Calculated properties

HSE06 predicts that ZrTi4MoN6 (P3m1) has a density of states N(E) averaged over approximately EF ± 0.4 eV of 0.367 states/eV per atom.